Task: estimate the r2SCAN+rVV10 result for tetragonal BaTiO3(100) grown on L-Mg2NF(001).
Answer: work of separation 3.07 J/m², shortest distance across 1.96 Å and interface dipole 1.64 eV